PtNi3GeSi3 (Pm), +1% biaxial strain in the (001) plane; PBEsol; longest center-to-vertex distance in the Pt coordination polyhedron 2.812 Å; perpendicular strain ε⊥ along the (001) normal -1.081 %
Fe3CoPt4 (C2/m), +1% uniaxial strain along [001]; PBE; longest center-to-vertex distance in the Pt coordination polyhedron 2.727 Å; mean ε_trans -0.279 %
PtPdNi2Ge4 (Pm), +2% biaxial strain in the (001) plane; r²SCAN; longest center-to-vertex distance in the Pt coordination polyhedron 2.954 Å; perpendicular strain ε⊥ along the (001) normal -2.128 %
WMo2Pt6 (C2/m), -2.4% uniaxial strain along [001]; PBEsol; longest center-to-vertex distance in the Pt coordination polyhedron 2.804 Å; mean ε_trans 0.649 %
RhCoPt2 (C2/m), +2% uniaxial strain along [001]; PBEsol; longest center-to-vertex distance in the Pt coordination polyhedron 2.755 Å; mean ε_trans -0.568 %
Pt3PdSi4 (Pm), -0.75% uniaxial strain along [100]; PBEsol; longest center-to-vertex distance in the Pt coordination polyhedron 2.916 Å; mean ε_trans 0.249 %
CoPt2PdSi4 (Pm), +2% biaxial strain in the (100) plane; PBE; longest center-to-vertex distance in the Pt coordination polyhedron 3.014 Å; perpendicular strain ε⊥ along the (100) normal -1.552 %
Mn6PtNi5 (P2/m), -3.6% biaxial strain in the (010) plane; PBE; longest center-to-vertex distance in the Pt coordination polyhedron 3.096 Å; perpendicular strain ε⊥ along the (010) normal 6.816 %
RhPtPb4 (Cmme), -1% uniaxial strain along [100]; PBE; longest center-to-vertex distance in the Pt coordination polyhedron 3.059 Å; mean ε_trans 0.353 %
PtCrO2 (C2/m), +1.2% uniaxial strain along [001]; PBEsol; longest center-to-vertex distance in the Pt coordination polyhedron 2.015 Å; mean ε_trans -0.457 %
Pt2Ni2GeSi3 (Pm), +1.6% biaxial strain in the (001) plane; PBEsol; longest center-to-vertex distance in the Pt coordination polyhedron 2.909 Å; perpendicular strain ε⊥ along the (001) normal -1.671 %
LaYPt4Si4 (Cmmm), +1% uniaxial strain along [100]; r²SCAN; longest center-to-vertex distance in the Pt coordination polyhedron 2.736 Å; mean ε_trans -0.421 %